{"compound": "trigonal YLaAl2O6", "space_group": "P-3m1", "system": "fixed YLuAl2O6 cell", "method": "r2SCAN", "calculated band gap [eV]": 4.59}